DFT results

According to r2SCAN+SOC, MgCd2Hg2Te5 (space group I-4m2) has a volume of 34.9 Å³ per atom.
According to AM05, In5NAs4 (space group Imm2) has a density of states within about 0.4 eV of the Fermi level of 0.062 states/eV per atom.
At the PBEsol level, K2TeBr4 (space group I4/mmm) shows a shear modulus (Hill average) of 5.85 GPa, a Young's modulus (Hill average) of 14.91 GPa, an elastic constant C11 of 28.17 GPa, an elastic constant C12 of 6.51 GPa and an elastic constant C13 of 3.95 GPa.
At the r²SCAN level, Ca2AlVO6 (space group Fm-3m) shows a volume of 10.4 Å³ per atom.
At the r²SCAN level, Cu3Ga (space group Pm-3m) shows a density of states within about 0.2 eV of the Fermi level of 0.277 states/eV per atom and a mean Fermi velocity of 11.32 10⁵ m/s.
According to LDA, γ-TiAl (space group P4/mmm) has a volume of 15.3 Å³ per atom.
According to DD-r2SCANH, tetragonal scheelite BiVO4 (-2% (001) biaxial strain) has a calculated band gap of 3.52 eV.
According to PET-OMat-S (machine-learned potential), TiCoSi (space group P6_3mc) has a lowest optical phonon at the zone centre (negative if imaginary) of 146.8 cm⁻¹.